Calculations on the reactant complex of the gas-phase oxygen transfer Rh(MeCp) + N2O → RhO(MeCp) + N2 (triplet) with PW6B95-D3(BJ)//ωB97X-D3(BJ) (remark: not checked against measurements) yield an enthalpy at 298 K relative to the separated reactants of -74.1 kJ/mol.
With PW6B95-D3(BJ)//ωB97X-D3(BJ), we obtain for the product complex of the gas-phase silylation MoHCp(CO)3 + SiH4 → MoH(SiH3)(CO)3 + CpH (in the singlet electronic state) (remark: not checked against measurements) an enthalpy at 298 K relative to the separated reactants of 62.7 kJ/mol.
Calculations on the pre-reaction complex of the gas-phase protolysis TaCl₅ + PH₃ → Ta(PH₂)Cl₄ + HCl (in the singlet electronic state) with PW6B95-D3(BJ)//ωB97X-D3(BJ) (remark: not checked against measurements) yield an enthalpy at 298 K relative to the separated reactants of -62.4 kJ/mol.
Calculations on the product complex of the gas-phase abstraction Ir(acac)3 + OH → Ir(CH3C(O)CHC(CH2)O)(acac)2 + H2O (doublet; acac: acetylacetonate) with ωB97M-V//ωB97X-D3(BJ) (remark: not checked against measurements) yield an enthalpy at 298 K relative to the separated reactants of -124.2 kJ/mol.
Calculations on an intermediate complex in the gas-phase insertion reaction of RhCl₃ with SiHCl forming Rh(SiHCl₂)Cl₂ (singlet spin state, old bonds retained alongside the new) with PBE0-D3(BJ)//ωB97X-D3(BJ) (remark: not checked against measurements; a ground state's spin is unsure) yield an enthalpy at 298 K relative to the separated reactants of -381.5 kJ/mol.
With ωB97M-V//ωB97X-D3(BJ), we obtain for an intermediate of the gas-phase reaction Ru(EtCp)(dmpd) + Si(NH2)4 → Ru(dmpd)(NH2) + Si(NH2)3(cyclo[C(CH2CH3)CHCHCHCH]) (singlet, with both the old and the new bonds; second reactant: a molecular model of an amino group; surface modeled: silicon nitride; dmpd: 2,4-dimethylpentadienyl) (remark: not checked against measurements) an enthalpy at 298 K relative to the separated reactants of 167.3 kJ/mol.
With PW6B95-D3(BJ)//ωB97X-D3(BJ), we obtain for an intermediate of the gas-phase insertion Al(CH3)3 + SiHCl → Al(SiHClCH3)(CH3)2 (singlet, with both the old and the new bonds, off the path) (remark: not checked against measurements) an enthalpy at 298 K relative to the separated reactants of -115.8 kJ/mol.
With PW6B95-D3(BJ)//ωB97X-D3(BJ), we obtain for the product complex of the gas-phase silylation Ru(CH2CHCH2)2(cod) + SiH4 → Ru(CH2CHCH2)(SiH3)(cod) + CH3CHCH2 (singlet; cod: 1,5-cyclooctadiene) (remark: not checked against measurements) an enthalpy at 298 K relative to the separated reactants of -35.1 kJ/mol.
Calculations on an intermediate in the gas-phase exchange of ligands between WH₃Cl₂ and AlH₃ to give WH₄Cl and AlH₂Cl (doublet, with both the old and the new bonds) with ωB97M-V//ωB97X-D3(BJ) (remark: not checked against measurements; strong spin-orbit coupling is left out) yield an enthalpy at 298 K relative to the separated reactants of -145.8 kJ/mol.
With PBE0-D3(BJ)//ωB97X-D3(BJ) (ωB97X-V for some structures), we obtain for the reactant-side complex in the gas-phase protolytic ligand exchange ReCl₅ + CH₃CH(CH₃)OH → Re(CH₃CH(CH₃)O)Cl₄ + HCl (S = 1) (remark: not checked against measurements; strong spin-orbit coupling is left out) an enthalpy at 298 K relative to the separated reactants of -74.3 kJ/mol.
With ωB97M-V//ωB97X-D3(BJ), we obtain for the reactant complex of the gas-phase oxidative addition Rh(Me-amd)(CO)2 + HF → RhH(Me-amd)F(CO)2 (singlet; Me-amd: N,N'-dimethylacetamidinate) (remark: not checked against measurements) an enthalpy at 298 K relative to the separated reactants of -40.3 kJ/mol.
Calculations on the product complex (PC) for the ligand exchange Ta(CH₃)₃Cl₂(g) + AlCl₃(g) → Ta(CH₃)₂Cl₃(g) + Al(CH₃)Cl₂(g) (in the singlet electronic state) with PW6B95-D3(BJ)//ωB97X-D3(BJ) (remark: not checked against measurements) yield an enthalpy at 298 K relative to the separated reactants of -86.2 kJ/mol.